Simulation summary

Within r2SCAN, an O atom (bonded to 3 In; to 3 In and 1 Ga without the defect; 3.36 Å from the defect) at an O vacancy (charge 0; the missing O was bonded to 4 In; nearest metals In at 1.8 Å, In at 2.1 Å, In at 2.4 Å, In at 2.6 Å and In at 3.8 Å) in a-InGaZnO (In:Ga:Zn = 3:1:1) (remark: such values missed their lab check; a learned potential made the glass) is found to have a ¹⁷O NMR quadrupolar coupling parameter C_Q of 3.27 MHz and an asymmetry parameter of the nuclear quadrupole interaction of 0.89.
Within r2SCAN, an O atom (bonded to 1 Ga and 3 Zn; to 1 Ga and 2 Zn without the defect; 3.02 Å from the defect) at interstitial H (charge -1; as a hydroxyl; nearest metals Zn at 2.3 Å, Zn at 2.4 Å, Zn at 2.6 Å, Ga at 2.8 Å and Ga at 3.5 Å) in a-InGaZnO (In:Ga:Zn = 1:2:1) (remark: such values missed their lab check; a learned potential made the glass; metals trap two of the electrons, and in HSE06 such forms are almost never as stable as charge +1; includes a lasting rearrangement of the glass) is found to have a ¹⁷O NMR quadrupolar coupling parameter C_Q of 2.82 MHz and an asymmetry parameter of the nuclear quadrupole interaction of 0.36.
An O atom (bonded to 1 In and 2 Ga; 1.94 Å from the defect) at interstitial H (charge -1; as a hydroxyl; nearest metals Ga at 2.3 Å, In at 2.5 Å, In at 2.5 Å, In at 2.8 Å and Ga at 3.1 Å) in amorphous indium-gallium oxide (1:2 In:Ga) was studied in LAK on r²SCAN geometries (remark: such values missed their lab check; a learned potential made the glass; metals trap two of the electrons, and in HSE06 such forms are almost never as stable as charge +1; includes a lasting rearrangement of the glass), where its ¹⁷O NMR quadrupolar coupling parameter C_Q equals 4.04 MHz.
An O atom (bonded to 1 In, 1 Ga and 1 Zn; 2.88 Å from the defect) at an O vacancy holding two H (charge 0; as two H on metals; the missing O was bonded to 2 Ga and 1 Zn; nearest metals Ga at 1.8 Å, Ga at 1.9 Å, Zn at 2.5 Å, Ga at 2.6 Å and Zn at 3.2 Å) in a-InGaZnO (In:Ga:Zn = 1:3:6) was studied in HSE06 on r²SCAN geometries (remark: such values missed their lab check; a learned potential made the glass), where its ¹⁷O NMR quadrupolar coupling parameter C_Q equals 4.91 MHz.
Within HSE06 on r²SCAN geometries, an O atom (bonded to 4 In; 2.88 Å from the defect) at an O vacancy (charge +2; the missing O was bonded to 2 In and 2 Zn; nearest metals Zn at 2.2 Å, In at 2.3 Å, In at 2.5 Å, Zn at 2.5 Å and In at 3.4 Å) in a-InGaZnO (In:Ga:Zn = 10:1:1) (remark: such values missed their lab check; a learned potential made the glass) is found to have a ¹⁷O NMR quadrupolar coupling parameter C_Q of 2.46 MHz.
Within HSE06 on r²SCAN geometries, an O atom (bonded to 4 Zn at 1.95 to 2.01 Å) in amorphous gallium-zinc oxide (1:2 Ga:Zn) (defect-free, melt-quenched sample 7) (remark: such values missed their lab check; a learned potential made the glass) is found to have a ¹⁷O NMR quadrupolar coupling parameter C_Q of 1.74 MHz.
Within r2SCAN, an O atom (bonded to 4 In at 2.09 to 2.49 Å) (the lower in coupling of 2 such) in amorphous indium-zinc oxide (5:1 In:Zn) (defect-free, melt-quenched sample 3) (remark: such values missed their lab check; a learned potential made the glass; the sign means little, as η is near 1) is found to have a ¹⁷O NMR quadrupolar coupling parameter C_Q of -1.51 MHz and an asymmetry parameter of the nuclear quadrupole interaction of 0.98.
Within HSE06 on r²SCAN geometries, an O atom (bonded to 3 Ga and 1 Zn; 2.91 Å from the defect) at an O vacancy (charge 0; the missing O was bonded to 1 Ga and 3 Zn; nearest metals Zn at 1.6 Å, Zn at 1.6 Å, Zn at 1.9 Å, Ga at 2.2 Å and Ga at 3.2 Å) in amorphous gallium-zinc oxide (1:1 Ga:Zn) (remark: such values missed their lab check; a learned potential made the glass) is found to have a ¹⁷O NMR quadrupolar coupling parameter C_Q of 3.07 MHz.